Simulation summary

When the band of the Si-C stretch of CH3 bonded to Si (mixed with the wag of SiH2 bonded to C and Si; one mode per cell) at the reacting site after the step SiH3CH3(g) → SiH2CH3* + H* (at two bonded surface atoms (bare Si and bare Si)) on (110)-oriented silicon with hydrogen surface termination outside the reaction site (computational cell 1.3 nm² in area) is calculated with DFT (PBEsol) (remark: not checked against measurements; the product may have lower forms), the integrated IR absorption intensity per cell, polarised along the surface normal is 15 km/mol. When O interstitial in 1:4:1 (In:Ga:Zn) amorphous In-Ga-Zn oxide (at a site where it rests at charge 0 as a peroxide ion, with O bonded to Ga at 1.91 Å, Zn at 1.94 Å, and O bonded to Ga at 1.86 Å, In at 2.26 Å) is calculated with DD-PBE0 (remark: a learned potential made the glass; not checked against measurements, and a related check on crystals missed; one site in one model; includes a lasting rearrangement of the glass), the (2−/0) level's depth below the conduction band minimum is 1.72 eV and the (2−/0) level relative to the valence band maximum is 2.41 eV. We ran r2SCAN+rVV10 on an F atom (bonded to Hf of the surface) of reacted SiF4 (split into F3Si (on Hf and O) and F (on Hf)) on clean monoclinic HfO2(-111) slab (adsorption density 0.76 nm⁻²) (remark: other products may be lower) and found that its adsorbate–surface F–Hf bond length is 2.03 Å and its vertical distance above the highest heavy atom of the adsorbate-free surface is 0.3 Å. When one added water molecule (whole or as two hydroxyls) in amorphous Ga-Zn oxide (Ga:Zn = 1:5) is calculated with HSE06 hybrid DFT (remark: a learned potential made the glass; not checked against measurements, and a related check on crystals missed), the standard deviation over sites beside voids of the energy as two hydroxyls less that as the whole molecule is 0.51 eV. We ran r2SCAN-D4//ωB97X-D3(BJ) on IrCl2(NH2)(g) dissociating to IrCl2(g) and NH2(g) (remark: not checked against measurements) and found that its 0 K bond dissociation energy is 2.68 eV. When a surface Ru atom (bonded to 6 Al and 4 Ru, and to Cl of the adsorbate; level with the adsorbate-free surface's top heavy atom; one of 2 alike) beside reacted NbCl5 (split into Cl3Nb (on Al and Ru) and 2 × Cl (on Al and Ru)) on bare RuAl(110) (coverage 1.00 per nm²) is calculated with RPBE ΔSCF on r2SCAN+rVV10 geometries (remark: its lab check passed, but had no case like this; other products may be lower), the XPS chemical shift of Ru 3d5/2 from the substrate component is -0.01 eV. We ran ωB97M-V/SMD//B3LYP-D4 with no outer waters on the aqueous [Cu(C6H12NO4)(H2O)] complex (roughly tetrahedral, singlet, ligand bound by 1 alcohol OH, 1 amine N and 1 carboxyl O, protonated at alcohol O and coordinated alcohol O; ligand, in any protonation state: bicinate) and found that its intrinsic atomic orbital (IAO) charge of the Cu atom is 0.71 e, its intrinsic atomic orbital charge on the bicinate ligand is -0.72 e, its net IAO charge on the coordinated water molecule is 0.01 e and its charge of the most positive hydrogen atom in the intrinsic atomic orbital basis is 0.423 e. We ran ωB97M-V//PBE0-D3(BJ) on the gas-phase reaction Ir(EtCp)(cod) + HF → IrF(cod) + EtCpH (cod: 1,5-cyclooctadiene) (remark: not checked against measurements; the saddle lies below the separated products; the barrier from the reactants' complex may be much higher) and found that its one-step enthalpic barrier at 298 K, measured from the isolated reactants is 107.4 kJ/mol, its apparent Gibbs free energy barrier of the single step at 298 K and 1 bar, relative to infinitely separated reactants is 150 kJ/mol, its apparent Gibbs free energy barrier of the single step at 500 K and 1 bar, relative to infinitely separated reactants is 180 kJ/mol and its apparent Gibbs free energy barrier of the single step at 700 K and 1 bar, relative to infinitely separated reactants is 210 kJ/mol.